Crystal, Space group, Method, Result
triclinic BaCa2Si3O9, "P-1, no. 2", r²SCAN, √⟨u_a²⟩ of Ba at 298 K 0.092 Å; root-mean-square displacement of barium atoms along b at 298 K 0.105 Å; rms thermal displacement of Ba atoms parallel to c at 298 K 0.085 Å; √⟨u_a²⟩ of Ca at 298 K 0.086 Å; root-mean-square displacement of calcium atoms along b at 298 K 0.094 Å; rms thermal displacement of Ca atoms parallel to c at 298 K 0.085 Å
tetragonal Li3AuO3, "P42/mnm, no. 136", r²SCAN, rms thermal displacement of Li atoms parallel to c at 298 K 0.103 Å; rms displacement of Li perpendicular to c at 298 K 0.134 Å; rms thermal displacement of Au atoms parallel to c at 298 K 0.082 Å; rms displacement of Au perpendicular to c at 298 K 0.075 Å; rms thermal displacement of O atoms parallel to c at 298 K 0.095 Å; rms displacement of O perpendicular to c at 298 K 0.088 Å
Y3MnInS7, P63, r²SCAN, rms thermal displacement of S atoms parallel to c at 298 K 0.094 Å; rms displacement of S perpendicular to c at 298 K 0.095 Å
monoclinic LaAsP4, "P21/m, no. 11", r²SCAN, √⟨u_a²⟩ of P at 298 K 0.103 Å; root-mean-square displacement of phosphorus atoms along b at 298 K 0.094 Å; rms thermal displacement of P atoms parallel to c at 298 K 0.096 Å
SrNi2V2O8, I41cd, r2SCAN+U, rms thermal displacement of Sr atoms parallel to c at 298 K 0.111 Å; rms displacement of Sr perpendicular to c at 298 K 0.100 Å; rms thermal displacement of Ni atoms parallel to c at 298 K 0.067 Å; rms displacement of Ni perpendicular to c at 298 K 0.073 Å; rms thermal displacement of V atoms parallel to c at 298 K 0.070 Å; rms displacement of V perpendicular to c at 298 K 0.066 Å
Rb2Mn(SO4)2·6H2O, P21/c, r2SCAN+U, √⟨u_a²⟩ of H at 298 K 0.193 Å; root-mean-square displacement of hydrogen atoms along b at 298 K 0.198 Å; rms thermal displacement of H atoms parallel to c at 298 K 0.193 Å; √⟨u_a²⟩ of S at 298 K 0.140 Å; root-mean-square displacement of sulfur atoms along b at 298 K 0.136 Å; rms thermal displacement of S atoms parallel to c at 298 K 0.130 Å
monoclinic CuAuSe2S2, "P21/m, no. 11", r²SCAN, √⟨u_a²⟩ of Cu at 298 K 0.140 Å; root-mean-square displacement of copper atoms along b at 298 K 0.112 Å; rms thermal displacement of Cu atoms parallel to c at 298 K 0.110 Å; √⟨u_a²⟩ of Au at 298 K 0.101 Å; root-mean-square displacement of gold atoms along b at 298 K 0.087 Å; rms thermal displacement of Au atoms parallel to c at 298 K 0.087 Å
CuGa2AsSe2, I-4m2, r²SCAN, rms thermal displacement of Se atoms parallel to c at 298 K 0.091 Å; rms displacement of Se perpendicular to c at 298 K 0.093 Å